transition-state theory on ωB97M-V//r2SCAN+rVV10 run on amorphous SiO2 with 4.1 OH per 100 Å² of surface, reaction O-H* + RuCpEt(CO)2 → O-Ru(C5H5)(CO)2* + C2H6 (RuCpEt(CO)2 = dicarbonyl(cyclopentadienyl)(ethyl)ruthenium) at a full inhibitor layer of (dimethylamino)trimethylsilane (bound by SiMe3(NMe2) + H* → SiC3H9* + C2H7N; 2.8 per nm²), supercell area 1.45 nm², p_gas = 10 Pa (remark: not checked against measurements; from a constrained structure, not a true saddle; one patch of a glass that a learned potential made; the final products' energy is unknown; the slab has a lower form; with estimated vibrations) finished: log10 of the net rate per site in s⁻¹ at 150 °C, ignoring competing reactions = -35.9, log10 of the net rate per site in s⁻¹ at 250 °C, ignoring competing reactions = -29.2, log10 of the net rate per site in s⁻¹ at 350 °C, ignoring competing reactions = -24.7